* rhombohedral Ag₂MoBr₆ (R-3), +0.5% uniaxial strain along [11-20]: HSE06 maximum atom-resolved spin moment 1.853 μB
* tetragonal Mn₃Co₄Pt (P-4m2), +4.5% shear strain between [100] and [001]: PBEsol (remark: doubtful) average nearest-neighbor distance ⟨d_NN⟩ 2.422 Å, minimum first-shell distance around Pt 2.520 Å, distance from Pt to its farthest first-shell neighbor 2.649 Å
* YbAsO4 (I41/amd): r2SCAN CBM effective mass 0.44 m_e
* hexagonal Hf₂ZrW₃N₆ (P-62m): HSE06 density of states within about 0.4 eV of the Fermi energy 0.102 states/eV per atom
* cubic MgCo₆GaC₂ (Fm-3m), +3% uniaxial strain along [111]: PBEsol lattice parameter a 7.441 Å, density ρ 7.611 g/cm³, average nearest-neighbor distance ⟨d_NN⟩ 2.007 Å, minimum first-shell distance around Co 1.859 Å, distance from Co to its farthest first-shell neighbor 1.862 Å, strain averaged over the two transverse directions -0.901 %
* Ta2GaC MAX phase (P63/mmc), -2% biaxial strain in the (0001) plane: BLYP volume per atom 14.7 Å³ per atom
* 3R delafossite YCuO₂, +3% biaxial strain in the (0001) plane: HSE06 theoretical bandgap energy 3.88 eV; vs measured: unstrained YCuO2 (phase not stated): optical gap 3.5 eV
* Ba3NiO4 (R-3c), +0.5% biaxial strain in the (0001) plane: PET-OMat-S (machine-learned potential) volume per atom 19.3 Å³ per atom